Calculated properties

crystal; space group; system; method; result
IrB; Cmcm, No. 63; keeping the NiB lattice; LDA; "DOS within ~0.2 eV of EF 0.280 states/eV per atom; average vF 6.168 10⁵ m/s"
InSiP; R3m, No. 160; -; EV93; directional harmonic mean hole mass ⟨1/mh*⟩⁻¹ 0.268 m₀